IrB3 [P63/mmc] by DFT (LDA) → density of states within about 0.4 eV of the Fermi level 0.418 states/eV per atom
Nb2MoZn(110) surface [P4/mmm], 9.2 Å film by r²SCAN+SOC (remark: doubtful: it includes the strain energy of another functional's geometry) → surface energy 2.32 J/m²
orthorhombic Ba2SiO4 [Pnma], Bi substituting for Si, 1 in 4 by SevenNet-l3i5 (machine-learned potential) → substitution energy 7.95 eV
Sc2Hf2Co3 [R-3m], Nb substituting for Sc, 1 in 8 by SevenNet-l3i5 (machine-learned potential) → substitution energy 0.56 eV
MgCu2SiSSe3 [Cm], (010) surface, 11.9 Å film by SCAN+rVV10 (remark: doubtful: it includes the strain energy of another functional's geometry) → surface energy 0.71 J/m²
Cd2SnGeAs4(100) surface [I-42m], 11.8 Å film by DFT (PBEsol) → electron affinity 4.62 eV
ScPd2In7 [I4/mmm] by DFT (r2SCAN) → formation energy -0.47 eV per atom
Ti3Bi [C2/c] by DFT (r2SCAN) → lattice constant a 11.99 Å, lattice constant b 10.75 Å, lattice constant c 5.311 Å